Calculated properties

silicon (100)-(2×1) whose dimers each hold one OH and one hydrogen, with all OH on the same side of the row, etch step (*Si)2(*SiH)Si(OH) + H2O(g) + H2O(g) → (*Si)(*SiH)Si(OH)2 + *SiH + H2O(g) (H2O breaking the Si-Si back bond, with a second H2O as the proton's relay), lateral cell area of 1.18 nm² by ωB97M-V//r2SCAN+rVV10 (remark: r2SCAN+rVV10 missed its lab check on barriers; a higher saddle may lie on the way) -> intrinsic barrier from the adsorbed state 1.81 eV, apparent activation barrier relative to the separated reactants 0.60 eV, E_a,rev (from the adsorbed products) 1.64 eV
SiO₂(101) (α-cristobalite) with 4.9 Cl nm⁻², etch step (*O)3SiCl + H2O(g) → (*O)3Si(OH) + HCl(g) (H2O replacing Cl), lateral cell area of 1.63 nm² by RPBE//r2SCAN+rVV10 (remark: r2SCAN+rVV10 missed its lab check on barriers; a higher saddle may lie on the way) -> intrinsic barrier from the adsorbed state 0.90 eV, apparent activation barrier relative to the separated reactants 1.11 eV, E_a,rev (from the adsorbed products) 1.20 eV, effective barrier including desorption, defined as the largest rise from any state to a later state 1.11 eV
H-covered Si(001)-2×1, with its top three layers of Ge, reaction H* + H* → H2(g) (recombinative desorption; both atoms leave one Ge atom) with both atoms from the first of two neighbouring top atoms that aren't dimerised (GeH-H and GeH-H), 2.36 nm² slab cell by rev-vdW-DF2//r2SCAN+rVV10 (remark: r2SCAN+rVV10 missed its lab check on barriers) -> E_a 1.50 eV, activation energy of the reverse reaction starting from the adsorbed products 0.72 eV